C4H9NaO7 (space group P-1), mobile electrons | HSE06 with spin–orbit coupling | highest power factor over relaxation time (300 K) 5.6 ×10¹⁰ W/(m K² s) | highest power factor over relaxation time (600 K) 9.7 ×10¹⁰ W/(m K² s) | highest power factor over relaxation time (900 K) 11 ×10¹⁰ W/(m K² s)
CaP (space group P-6m2) | r2SCAN (remark: signs depend on the cell's orientation) | ions' part of the Pockels coefficient (r22) 0.11 pm/V
ZnS (space group P3m1), at a temperature of 600 K | r2SCAN | lattice thermal conductivity (a) 14 W/(m K) | lattice thermal conductivity (b) 14 W/(m K) | lattice thermal conductivity (c) 13 W/(m K)
Ba5Er8Zn4O21 (space group I4/m) | r2SCAN | mean on site force constant (Ba) 107 N/m | mean on site force constant (Er) 252 N/m | mean on site force constant (Zn) 177 N/m | mean on site force constant (O) 149 N/m
Sr2Ti3O8 (space group C2/m), electrons | HSE06 with spin–orbit coupling | Seebeck coefficient at 300 K (doping 1e+18 per cm³) -706 μV/K | Seebeck coefficient at 300 K (doping 1e+19 per cm³) -508 μV/K | Seebeck coefficient at 300 K (doping 1e+20 per cm³) -311 μV/K | Seebeck coefficient at 300 K (doping 1e+21 per cm³) -126 μV/K
B4TeO8 (space group C2/c) | r2SCAN | mean on site force constant (B) 502 N/m | mean on site force constant (Te) 359 N/m | mean on site force constant (O) 406 N/m
Sr3AsN (space group Pnma) | r2SCAN+rVV10 | highest phonon frequency 432 cm-1 | highest longitudinal phonon frequency at gamma 432 cm-1 | mean phonon frequency 159 cm-1 | Debye temperature of the mean phonon frequency 305 K | widest phonon gap 43 cm-1 | zero point energy 29.6 meV/atom
NaGaO2 (space group R-3m), at 300 K | r2SCAN | lattice thermal conductivity within one 100 nm grain (a) 11 W/(m K) | lattice thermal conductivity within one 100 nm grain (b) 11 W/(m K) | lattice thermal conductivity within one 100 nm grain (c) 4.7 W/(m K)
MnIn(BO3)2 (space group P-1), at a temperature of 300 K | r2SCAN+U | frequency below which heat is carried (50%) 85 cm-1 | frequency below which heat is carried (90%) 234 cm-1
Fe2InSnO6 (space group P1), at 300 K | r2SCAN+U | frequency below which heat is carried in 100 nm grains (50%) 83 cm-1 | frequency below which heat is carried in 100 nm grains (90%) 214 cm-1
Y3AsO7 (space group Cmcm), holes in the valence band | r2SCAN with spin–orbit coupling | Seebeck coefficient at 600 K (doping 1e+18 per cm³) 663 μV/K | Seebeck coefficient at 600 K (doping 1e+19 per cm³) 465 μV/K | Seebeck coefficient at 600 K (doping 1e+20 per cm³) 271 μV/K | Seebeck coefficient at 600 K (doping 1e+21 per cm³) 107 μV/K
scheelite-type CaSeO4, at a temperature of 300 K | r2SCAN | cubic forces at classical thermal displacements percent of harmonic 15 | four phonon percent of heat carrying phonons scattering 5 | tunnelling percent of conductivity 7
InGa3Sb4 (space group P-43m), In 3d core level, reference: indium, in space group 139 | r2SCAN | binding energy from the valence band top 444.09 eV | binding energy shift 0.19 eV | initial state part of the shift -0.15 eV | screening part of the shift 0.35 eV
Cu2SiSe2S (space group Cmc21) | r2SCAN | largest shear thickness coupling k2 0.4 % | largest clamped film e31f 0.20 C/m² | largest harvesting figure 0.4 GPa
PbGaO(BO3) (space group Pnma), holes in the valence band | HSE06 with spin–orbit coupling | Seebeck coefficient at 300 K (doping 1e+18 per cm³) 619 μV/K | Seebeck coefficient at 300 K (doping 1e+19 per cm³) 421 μV/K | Seebeck coefficient at 300 K (doping 1e+20 per cm³) 225 μV/K | Seebeck coefficient at 300 K (doping 1e+21 per cm³) 61 μV/K
ordered Hg0.5Cd0.5Te (space group Cm) | r2SCAN+rVV10 | highest phonon frequency 158 cm-1 | highest longitudinal phonon frequency at gamma 158 cm-1 | mean phonon frequency 92 cm-1 | Debye temperature of the mean phonon frequency 177 K | widest phonon gap 7 cm-1 | zero point energy 17.1 meV/atom
Ba3Bi2FeO9 (space group P-3m1) | r2SCAN+U (remark: without LO-TO splitting) | highest zone-center phonon frequency 588 cm-1
hexagonal WC (space group P-6m2) | HSE06 with spin–orbit coupling | undoped carriers of each sign (300 K) 9.3e+20 per cm³ | undoped carriers of each sign (600 K) 9.5e+20 per cm³ | undoped carriers of each sign (900 K) 1e+21 per cm³
ordered Hg0.5Zn0.5O (space group R-3m), mobile electrons | HSE06 with spin–orbit coupling | highest power factor over relaxation time (with a coefficient of at least 100 microvolt per K, 300 K) 16 ×10¹⁰ W/(m K² s)
BaSrCuO3 (space group C2/m), at a temperature of 600 K | r2SCAN | median free path (heat carriers) 16 nm | median speed (heat carriers) 2.8 km/s | median lifetime (heat carriers) 5.2 ps
BaSrZnAs2 (space group Cmc21), holes in the valence band | r2SCAN with spin–orbit coupling (remark: The undoped crystal's own electrons and holes change the coefficient by 10 μV/K or more up to 10¹⁸ per cm³ at 900 K, and the second set's often at heavier doping and lower temperature too. Those values hang on the gap, and on giving electrons and holes the same relaxation time. r2SCAN usually makes a gap too narrow. HSE06 gives these bands a gap of 1.08 eV) | highest power factor over relaxation time (300 K) 5.1 ×10¹⁰ W/(m K² s) | highest power factor over relaxation time (600 K) 16 ×10¹⁰ W/(m K² s) | highest power factor over relaxation time (900 K) 28 ×10¹⁰ W/(m K² s)
CsNa2Be6(BO3)5 (space group C2) | r2SCAN | formation energy -2.7 eV/atom
Bi2SnO5 (space group Pnma) | r2SCAN (remark: has imaginary modes) | most imaginary phonon frequency -181 cm-1 | highest phonon frequency 823 cm-1
Ba4In2Se2S5 (space group P4/mbm) | HSE06 | electronic permittivity 5.22 | refractive index 2.28 | birefringence 0.114 | reflectance below the gap 0.153 | electronic polarisability 51.6 Å³ per formula unit